Simulation summary

We ran r2SCAN on BCo6Hf2 in P4/mmm and found that its average DOS within approximately ±0.4 eV of the Fermi level is 0.503 states/eV per atom, its spin polarisation near the Fermi level is -69.61 % and its largest atomic spin magnetic moment is 0.892 Bohr magnetons.
We ran r2SCAN+rVV10 on Ru substituting for V in A15 V3Si in Pm-3n (1 in 24) and found that its substitution energy is -1.09 eV.
We ran PET-MAD-S 1.6 (machine-learned potential) on Pb2SeSnTe2 in P3m1 (remark: without LO-TO splitting) and found that its highest phonon wavenumber at q = 0 (without LO–TO splitting) is 125 cm-1.
When Au6In2Sn(100) in C2/m (8.7 Å film) is calculated with HSE06 (remark: doubtful), the average DOS within approximately ±0.2 eV of the Fermi level is 0.261 states/eV per atom.
We ran HSEsol on As4P3SY8 in R-3m and found that its average DOS within approximately ±0.4 eV of the Fermi level is 0.147 states/eV per atom.
We ran vdW-DF2 on neutral nitrogen at an interstitial site in Ir4La3P4 in Immm (33-atom cell, from the pure elements) (remark: doubtful: it includes the strain energy of another functional's geometry) and found that its defect formation enthalpy ΔHf is 0.89 eV.
When As3GaIn4Sb2(11-20) in R3m (8.7 Å film) is calculated with HSE06, the calculated bandgap is 1.31 eV.
When Nb11Ta(001) in Immm (9.8 Å film) is calculated with HSE06, the average DOS within approximately ±0.2 eV of the Fermi level is 0.670 states/eV per atom.
When C3Si2 in Cm is calculated with r2SCAN, the ΔEf is 0.17 eV/atom.
We ran r2SCAN on tin at the aluminum position (8-fold site) in Ag2Al9Ca3 in C2/m (1 in 18) and found that its lattice constant a is 13.59 Å, its b is 10.02 Å, its unit cell dimension c is 4.437 Å, its average distance from the impurity site to the 8 nearest atoms is 2.995 Å and its lattice volume change on a per-atom basis is 1.970 %.
When a neutral lanthanum monovacancy (next to 10 La and 2 Mg) in La7Mg in Fm-3m (32-atom cell) is calculated with rMS-RPBEl, the average DOS within approximately ±0.4 eV of the Fermi level is 1.371 states/eV per atom.
We ran PBEsol on a neutral Te-on-Sb antisite (site 3 of 3) in a sheet of ScSbSe2Te (30-atom cell, from the pure elements) and found that its defect formation enthalpy ΔHf is 1.18 eV.
When Br6Cs2Ge in Fm-3m is calculated with BLYP+D3(BJ), the calculated Eg^dir is 0.978 eV.
When CuH2Ti2(100) in I4/mmm (4.7 Å film) is calculated with r2SCAN+rVV10, the electron work function is 3.71 eV.
When ordered Zr0.5Ti0.5Si2(010) in P-1 (10.0 Å film) is calculated with WC (remark: doubtful: it includes the strain energy of another functional's geometry), the γ_surf is 1.91 J/m2.
We ran r2SCAN on magnesium at the titanium position in GaIr4TiZn2 in P4/mmm (1 in 4) and found that its average DOS within approximately ±0.4 eV of the Fermi level is 0.256 states/eV per atom.
When LaW17C18 in R3m is calculated with BEEF-vdW, the average DOS within approximately ±0.4 eV of the Fermi level is 0.295 states/eV per atom.
We ran r2SCAN on lanthanum at the yttrium position (15-fold site) in Sb3Y5 in P6_3/mcm (1 in 20) and found that its average DOS within approximately ±0.4 eV of the Fermi level is 0.732 states/eV per atom.
When Rh substituting for Zn in chalcopyrite ZnSnAs2 in I-42d (1 in 8) is calculated with HSE06 (remark: doubtful: it includes the strain energy of another functional's geometry), the substitution energy is 1.27 eV.
We ran HSE12s on a neutral Sc-on-Y antisite (site 2 of 4) in Y5Sc3 in P4mm (32-atom cell) and found that its average DOS within approximately ±0.4 eV of the Fermi level is 1.557 states/eV per atom.
When the (11-20) surface of MgHf2C in R3m (8.1 Å film) is calculated with HSE06, the electron work function is 3.39 eV.
We ran vdW-DF-cx on a neutral native oxygen interstitial in GeIKO6 in P312 (27-atom cell, from the pure elements) (remark: doubtful: it includes the strain energy of another functional's geometry) and found that its defect formation enthalpy ΔHf is 1.78 eV.
When copper at the platinum position in Pt2Sn3 in P6_3/mmc (25% Cu) is calculated with HSEsol, the average DOS within approximately ±0.4 eV of the Fermi level is 0.265 states/eV per atom.
When a sheet of PbMn2Br6 in C2/m (2 layers) is calculated with HISS, the largest atomic spin magnetic moment is 4.698 Bohr magnetons.
We ran r2SCAN on Si substituting for P (4-fold site) in Na3Ca3AlP4 in P63mc (1 in 16) and found that its calculated largest gap near EF is 1.147 eV and its calculated occupied-unoccupied gap is 0.000 eV.
When neutral zinc on the nickel site (site 2 of 2) in Ni6SnZn in P-6m2 (24-atom cell) is calculated with r2SCAN, the average DOS within approximately ±0.4 eV of the Fermi level is 0.855 states/eV per atom and the largest atomic spin magnetic moment is 0.239 Bohr magnetons.
We ran HSE06 on arsenic at the phosphorus position in Cs2PSe5 in P-1 (1 in 4) and found that its calculated largest gap near EF is 2.371 eV and its calculated occupied-unoccupied gap is 2.371 eV.
When ruthenium at the iron position in AlFe2Mn in I4/mmm (1 in 16) is calculated with PBEsol, the total magnetization of the cell is 0.000 Bohr magnetons and the largest atomic spin magnetic moment is 2.165 Bohr magnetons.
We ran HSE06 on Cd4SeSTe2 in Pm and found that its calculated bandgap is 0.95 eV.
When La substituting for Y in YZrZn2 in Fm-3m (1 in 8) is calculated with r2SCAN, the average DOS within approximately ±0.4 eV of the Fermi level is 0.850 states/eV per atom.
We ran r2SCAN+SOC on Ga4SrY(100) in I-4m2 (8.4 Å film) and found that its electron work function is 3.68 eV.
We ran rVV10 on an isolated sheet of I2OTa in C2/m (2 layers) (remark: doubtful) and found that its harmonic mean of the directional hole effective masses is 1.244 m0.